Computed values

monoclinic hafnium oxide (P21/c), Os-on-Hf substitution, charge +3, spin 1/2, about C1 symmetry, nucleus: Os with 7 O at 1.83 to 2.16 Å, part of the defect and with the most spin
functional: PBEsol on HSE06 geometries
remark: transition-metal guests' couplings missed their lab check; much of the isotropic part may be the PAW potential's error; the PAW potential made test molecules' isotropic parts too large; the orbital term is left out, and may be large; the isotropic part lacks core polarization
A_iso(¹⁸⁹Os): -180 MHz